## Sr₂IrTaO₆ [C2/m], electrons as charge carriers
r2SCAN + SOC results
Seebeck coefficient at room temperature and a carrier concentration of 1e+18 cm⁻³: -596 μV K⁻¹
Seebeck coefficient at room temperature and a carrier concentration of 1e+19 cm⁻³: -400 μV K⁻¹
Seebeck coefficient at room temperature and a carrier concentration of 1e+20 cm⁻³: -212 μV K⁻¹
Seebeck coefficient at room temperature and a carrier concentration of 1e+21 cm⁻³: -55 μV K⁻¹

## Cu₂HgSnS₄ [Pmn2₁], electrons as charge carriers
r2SCAN + SOC results
remark: The undoped crystal's own electrons and holes change the coefficient by 10 μV/K or more up to 10¹⁸ per cm³ at 300 K, up to 10¹⁹ at 600 K and up to 10¹⁹ at 900 K, and the second set's often at heavier doping and lower temperature too. Those values hang on the gap, and on giving electrons and holes the same relaxation time. r2SCAN usually makes a gap too narrow. HSE06 gives these bands a gap of 0.74 eV
Seebeck coefficient at room temperature and a carrier concentration of 1e+18 cm⁻³: -90 μV K⁻¹
Seebeck coefficient at room temperature and a carrier concentration of 1e+19 cm⁻³: -59 μV K⁻¹

## gallium(II) telluride [R3̄m], p-type transport
HSE06 + SOC results
Seebeck coefficient at room temperature and a carrier concentration of 1e+18 cm⁻³: 339 μV K⁻¹
Seebeck coefficient at room temperature and a carrier concentration of 1e+19 cm⁻³: 160 μV K⁻¹
Seebeck coefficient at room temperature and a carrier concentration of 1e+20 cm⁻³: 50 μV K⁻¹

## MgHgCd₂S₄ [I4̄2m], p-type transport
r2SCAN + SOC results
Seebeck coefficient at room temperature and a carrier concentration of 1e+18 cm⁻³: 613 μV K⁻¹
Seebeck coefficient at room temperature and a carrier concentration of 1e+19 cm⁻³: 417 μV K⁻¹
Seebeck coefficient at room temperature and a carrier concentration of 1e+20 cm⁻³: 230 μV K⁻¹
Seebeck coefficient at room temperature and a carrier concentration of 1e+21 cm⁻³: 80 μV K⁻¹